At the PBE level, Sr2TiNbO6 [P4/mmm] (+1.5% biaxial strain in the (001) plane, other dimensions held) shows an average DOS within approximately ±0.2 eV of the Fermi level of 0.207 states/eV per atom.

According to HSE06, perovskite AlTi$_3$N (ε_[110] = -3%, uniaxial) has a calculated band gap of 0.00 eV.